Simulation summary

- amorphous InGaZnO4, Ga atom (bonded to 4 O; 2.51 Å from the defect) at interstitial H (charge -1; as a hydroxyl; nearest metals Zn at 2.4 Å, Zn at 2.5 Å, Ga at 2.5 Å, Ga at 2.5 Å and In at 2.8 Å): r2SCAN (remark: not checked against measurements; a learned potential made the glass; metals trap two of the electrons, and in HSE06 such forms are almost never as stable as charge +1; without the cell's charged background, about 0.2 eV higher per unit of positive charge; with the core hole its sign may differ) Ga 1s binding energy shift in the initial-state approximation, relative to the Ga mean in the pristine film -0.26 eV, initial-state Ga 1s core-level shift (CLS) from the same atom's binding energy in the pristine structure 0.00 eV